{"compound": "InAl3P2Sb2", "space_group": "Amm2", "method": "DFT (PBEsol)", "remark": "doubtful: the gap is so narrow that the bands may be inverted", "electron effective mass m* [m_e]": 0.12}
{"compound": "Al3P2As", "space_group": "P3m1", "system": "+1.5% strain along the [1-100] axis, no transverse cell relaxation", "method": "r2SCAN meta-GGA", "energy difference ΔE with respect to the unstrained lattice [meV atom⁻¹]": 2.364, "uniaxial tensile stress (negative in compression) [GPa]": 2.366}